First-principles data

When an O atom (bonded to 2 In and 1 Ga; to 3 In and 1 Ga without the defect; 2.87 Å from the defect) at an O vacancy holding one H (charge -1; as H on metal; the missing O was bonded to 2 In and 1 Ga; nearest metals In at 1.6 Å, In at 2.0 Å, In at 2.9 Å, In at 3.5 Å and Ga at 3.5 Å) in InGaZnO4 (amorphous, low density, 5.24 g/cm³) is calculated with r2SCAN (remark: not checked against measurements; a learned potential made the glass; metals trap two of the electrons, and in HSE06 such forms are almost never as stable as charge +1; without the cell's charged background, about 0.2 eV higher per unit of positive charge; with the core hole its sign may differ), the ΔEB(O 1s, initial state) with respect to the pristine-film O average is -0.46 eV and the ΔEB(O 1s, initial state) with respect to the same site in the defect-free cell is -0.77 eV.
When interstitial N in wurtzite GaN (P63mc) (charge +2, C1 but nearly Cs symmetry, local vibrational mode: the 2nd highest of 3, mostly of atoms other than the defect's N, in a phonon gap) is calculated with r2SCAN (remark: its lab check passed, but had no case like this), the Δω_harm (¹⁴N → ¹⁵N, one N at 1.19 Å from the defect N) is -13.1 1/cm.